V2ZnN (P63/mmc, #194), (10-10) face, film 7.4 angstroms in thickness | HISS | calculated band gap 0.00 eV
ScSbTe (I4/mmm, #139), Br(Te) defect, site fraction 1/10 | r²SCAN | unit-cell edge length a 4.186 Å | lattice parameter c 17.62 Å | mean dopant–neighbour distance over the 5 closest atoms 3.162 Å | volume change per atom -0.243 %
Hf2ZnC (R-3m, #166), neutral V(Hf) defect, periodic cell with 28 atoms | r²SCAN | DOS within ~0.4 eV of EF 0.407 states/eV per atom
Pt3In7 (Im-3m, #229) | r²SCAN+SOC | DOS within ~0.4 eV of EF 0.255 states/eV per atom
Sr2Pt3AgAl4 (P-4m2, #115), Ca(Sr) defect, site fraction 1/8 | r²SCAN+SOC (remark: doubtful: it includes the strain energy of another functional's geometry) | energy of substitution -0.12 eV
NbPd2Al3 (P4/mmm, #123), (101) face, film 5.6 angstroms in thickness | r²SCAN (remark: doubtful) | DOS within ~0.2 eV of EF 0.551 states/eV per atom
MnIr2Al4 (R-3m, #166) | optB88-vdW | DOS within ~0.2 eV of EF 0.319 states/eV per atom | spin polarization near EF -22.43 % | max. atomic spin moment ms 3.007 Bohr magnetons
Ti2VC3 (I4/mmm, #139), (100) face, film 9.0 angstroms in thickness | MACE-MPA-0 (machine-learned potential) | surface energy per unit area 3.17 J/m^2
Cs3RbCd2Pb2 (Pm, #6), Sb(Pb) defect (8-fold site), site fraction 1/8 | GGA-PBEsol | calculated E_LUMO − E_HOMO 0.000 eV
K2NaInI4 (P2/m), Br substituting for I (next to 1 In, 3 K and 2 Na), 4.17% Br | r²SCAN0+SOC | calculated widest band gap in the vicinity of the Fermi level 4.287 eV | calculated E_LUMO − E_HOMO 4.287 eV
Na4OI2 (I4/mmm), (100) surface, 11.6 Å film | HISS | calculated band gap 3.93 eV
PbTa2V2O11 (R-3m, #166) | HSE | energy at which optical absorption first reaches 10 per micrometre 4.820 eV | reflectivity R(λ = 589 nm) 12.18 % | refractive index at 589 nm 2.072 | 589 nm extinction coefficient 0.000 | refractive index at 193 nm 2.412 | 193 nm extinction coefficient 1.266